DFT results

Crystal; Case; Theory; Remark; CTL (+2/0) relative to the m-HfO2 VBM [eV]
O vacancy near the interface of monoclinic-phase HfO2(001) on an amorphous SiO2 layer; located in the monoclinic-phase HfO2, 0.8 Å off interface #2; r2SCAN meta-GGA; "one site in one model; the defect moves or rebonds away from this site; the same calculation in HSE06 missed its lab check"; 3.65